Calculated properties

1. Sr2CoZnO2Se2 (P3m1): r2SCAN electron effective mass 2.04 m_0
2. Zn3STe2 (Imm2): EV93 electron effective mass 0.17 m_0
3. Mg2Sb2O7 (C2/m): AK13 electron effective mass 0.50 m_0
4. CuAl2AsSe2 (I-4m2): HSE06 electron effective mass 0.21 m_0
5. R-Nb2O5, ε_[001] = -1.2%, uniaxial: HSE06 electron effective mass 0.58 m_0 [experiment: Nb2O5 (α): electron mass 4 m_e (oxygen-deficient, n-type, Seebeck effect)]
6. HfSnGe2O8 (C2/m): revTPSS electron effective mass 0.28 m_0
7. KTiSe2 (C2/c): r2SCAN (remark: doubtful) electron effective mass 1.95 m_0
8. ordered CsAl0.5In0.5C2O6 (P-1): HSE06 (remark: doubtful) electron effective mass 1.03 m_0